First-principles data

| Crystal | Case | Method | Remark | ¹⁷O C_Q [MHz] |
|---|---|---|---|---|
| amorphous form of InGaZnO4 | O atom (bonded to 1 In, 1 Ga and 1 Zn; 3.63 Å from the defect) at interstitial H (charge +1; as a hydroxyl; nearest metals Ga at 2.4 Å, Zn at 2.6 Å, Ga at 2.6 Å, Ga at 3.1 Å and Zn at 3.1 Å) | LAK on r²SCAN geometries | such values missed their lab check; a learned potential made the glass | 4.47 |